[HSE06+D3] OsHBr2Cl4 (C2/m, monoclinic), -3% (100) biaxial strain, out-of-plane dimension fixed: mean nearest-neighbour distance = 2.052 Å, smallest first-neighbour distance of chlorine = 2.269 Å, longest Cl bond length in the first coordination shell = 2.269 Å